Within LAK on r2SCAN geometries, a Ga atom (bonded to 4 O; 3.72 Å from the defect) at an O vacancy (charge +2; the missing O was bonded to 2 In and 2 Zn; nearest metals In at 2.4 Å, Zn at 2.4 Å, In at 2.4 Å, Zn at 2.5 Å and Zn at 3.2 Å) in amorphous InGaZnO4 quenched at 270 K/ps (remark: such values missed their lab check; a learned potential made the glass) is found to have a C_Q (e²qQ/h) of ⁷¹Ga of 18.4 MHz.

the bcc W(110) / Si-terminated fluorite CoSi2(111) junction (listed from the bottom up, matched at 12:7 surface cells, strained by up to 1.4%, each crystal's close-packed rows turned from the last one's by 24°) was studied in LAK + Landauer transport (remark: the same calculation in r2SCAN missed its lab check on sharp joins of pure metals; an idealized interface), where its resistance-area product equals 2.52 fΩ m², its average reflection probability R for electrons incident from the lower W side equals 62.6 %, its averaged electron reflection probability from the overlying CoSi2 side equals 68.1 % and its conductance per area from the Landauer formula equals 0.2593 ×10¹⁵ S/m².

an isolated pair of neutral Ne and Rh atoms (lowest electronic state found, spin-unrestricted) was studied in scalar-relativistic r2SCAN, where its Nα − Nβ at R = 1.1 Å equals 1, its Nα − Nβ at R = 1.2 Å equals 1, its Nα − Nβ at R = 1.3 Å equals 1, its Nα − Nβ at R = 1.4 Å equals 1, its Nα − Nβ at R = 1.5 Å equals 1 and its Nα − Nβ at R = 1.6 Å equals 1.

H adatom on Ir(111) precovered with 16.5 Si atoms per nm² (1.03 nm² cell) was studied in rev-vdW-DF2 (remark: this method missed its lab check on clean surfaces; the layer has a lower arrangement that the search missed; the layer is metastable), where its formation energy E_f with respect to gaseous H2 equals -0.59 eV and its adsorption energy relative to that on the clean surface (positive = destabilized) equals -0.09 eV.

ScCu4Sn (F-43m) (r2SCAN structure) was studied in r2SCAN (remark: the lattice has imaginary phonons at 295 K in one or more functionals), where its average Fermi velocity equals 4.15 ×10⁵ m/s.

Ca/Ta co-doped zinc-blende GaN (25% Ca and 12.5% Ta, as fractions of cation sites) (stress-free, one quasi-random Ga30Ca12Ta6N48 cell) was studied in r2SCAN+rVV10, where its volume per cation site equals 26.16 Å³.

the gas-phase reaction NiHI → Ni + HI was studied in transition-state theory on r2SCAN-D4//PBE0-D3(BJ) (remark: not checked against measurements; the saddle lies below the separated products; spin-orbit coupling is treated only roughly; a ground state's spin is unsure; the program warned about an electronic state), where its log10 k_uni (s⁻¹) in the high-pressure limit at 200 °C equals -10.4, its log10 k_uni (s⁻¹) in the high-pressure limit at 300 °C equals -6.0 and its log10 k_uni (s⁻¹) in the high-pressure limit at 400 °C equals -3.0.

ZrO2:La (Pca2₁, 12.5% cation-site substitution, 3.12% of O sites vacant for charge balance) (stress-free, one quasi-random Zr28La4O62 cell) was studied in r2SCAN (remark: not checked against measurements; the polar phase is strongly distorted), where its a lattice parameter equals 5.296 angstrom, its b-axis lattice parameter equals 5.150 angstrom and its c equals 5.208 angstrom.